Simulation summary

the gas-phase dissociation YEtCl2 → YCl2 + C2H5 was studied in r²SCAN-D4//ωB97X-D3(BJ) (remark: not checked against measurements), where its dissociation energy at 0 K equals 2.63 eV.

Within RPBE//rev-vdW-DF2, MoO$_2$Cl$_2$ on Si-terminated tetragonal MoSi$_2$(112) with 12.1 preadsorbed O atoms per nm² (A = 1.24 nm²) (remark: the same calculation in rev-vdW-DF2 missed its lab check on clean surfaces; the surface itself rearranges; an adsorbed state may be short-lived; it may split as it lands; the layer has a lower arrangement that the search missed; may include a further rebuilding of the surface) is found to have an energy of adsorption (negative = exothermic) of -0.40 eV.

Within harmonic transition-state theory on rev-vdW-DF2, the reaction SiCl2I2* → SiClI2* + Cl* on Si-terminated tetragonal WSi2(112) (remark: this method missed its lab check on barriers; further bonds break past the saddle) is found to have a log10 of the reverse rate coefficient in s⁻¹ per surface site at 300 °C, for unit coverages of the reacting species of 1.4 and a log10 of the probability of reaction per surface impingement from the gas at 300 °C of 0.0.

Within RPBE//r²SCAN+rVV10, the reaction Hf(CH3)2* + F* + Al(CH3)3(g) → Hf(CH3)3* + AlF(CH3)2(g) at a top Hf atom (originally bonded to 6 F) on HfOF$_2$ in the amorphous phase (cell area 1.39 nm²) (remark: not checked against measurements; one site of one small amorphous model) is found to have a ΔE$_{uptake}$ of the ligand of 0.10 eV.

Within r²SCAN+rVV10, the band of the Si-O stretch of OH bonded to Si (mixed with the motion of the slab's own bonds; the lower in wavenumber of 2 such; one mode per cell) at the reacting site after the step O-H* + Hf(NEtMe)4 → O-Hf(NEtMe)3* + HNEtMe on amorphous SiO2 with 4.1 OH per nm² (1.5 nm² cell) (remark: such values missed their lab check in r2SCAN+rVV10; one small patch, and a learned potential made the glass; the product may have lower forms) is found to have a harmonic vibrational frequency of 931 1/cm and a harmonic band position after H → D exchange of 932 1/cm.

amorphous HfO$_2$ with 6.7 OH/nm² after adsorption of 3.3 HF/nm² (cell area 1.20 nm²) was studied in RPBE//r²SCAN+rVV10 (remark: a rebuilt layer, which a real surface needn't reach; one patch of a glass that a learned potential made), where its surface-modification-induced change in vacuum level relative to the electrostatic potential at the slab center equals 0.46 eV.

Within B2GP-PLYP-D3(BJ)//ωB97X-D3(BJ), the gas-phase electron-impact dissociative ionization SiHClBr$_2$ + e⁻ → Br⁺ + SiHClBr + 2e⁻ (remark: not checked against measurements) is found to have a 0 K thermochemical threshold energy of 15.54 eV.

B migration by the interstitial mechanism in TiSi in Pnma (in the fastest direction, along [010], under 1 bar each of B2H6 and H2, as if the solution stayed dilute and no compound formed) was studied in RPBE + harmonic transition-state theory on rescaled r²SCAN geometries and vibrations (remark: not checked against measurements), where its log10 permeability in atoms/(m·s) at 100 °C equals -12.8 and its log10 permeability in atoms/(m·s) at 400 °C equals 5.0.